Calculated properties

Within DFT (LDA), L10 CuNi (under biaxial strain of -2.4% in the (001) plane, other dimensions fixed) (remark: without LO-TO splitting) is found to have a maximum zone-center phonon frequency (no LO-TO splitting) of 328 cm^-1. Within PET-OMat-S (machine-learned potential), Pt4Mn (space group #139) (remark: without LO-TO splitting) is found to have a maximum zone-center phonon frequency (no LO-TO splitting) of 245 cm^-1. SrKCO3F (space group #187) (+4.5% axial strain in the [0001] direction) was studied in DFT (r2SCAN) (remark: without LO-TO splitting), where its maximum zone-center phonon frequency (no LO-TO splitting) equals 1443 cm^-1. Within MACE-MPA-0 (machine-learned potential), ZnPdLa4O8 (space group #12) (remark: without LO-TO splitting) is found to have a maximum zone-center phonon frequency (no LO-TO splitting) of 712 cm^-1.